Calculated properties

Within r2SCAN on HSE06 geometries, interstitial Cr in diamond-cubic Ge (Fd-3m) (at the measured lattice, charge +1, spin 5/2, about Td symmetry, nucleus: Ge with 4 Ge at 2.45 to 2.51 Å and 1 Cr at 2.86 Å, 2.86 Å from the atom with the most spin, mean of 6 alike) (remark: the isotropic part lacks core polarization) is found to have an a$_{iso}$(⁷³Ge) of -1.75 MHz and a ⁷³Ge anisotropic hf coupling A$_{aniso}$ (A∥ = A$_{iso}$ + 2A_aniso) of -0.67 MHz.